DFT (r2SCAN) predicts that Ge2Si13As (space group P1, no. 1) (intermediate pair configuration) has a shortest As···As pair distance d_min of 3.861 Å.
DFT (r2SCAN) gives Pb6Sn2Se2AsTe5 (space group Cm, no. 8) (close dopant pair) a shortest As···As pair distance d_min of 4.429 Å.